tetragonal Rh2WO6 (P4_2/mnm) by GGA-PBEsol -> bulk elastic modulus 261 GPa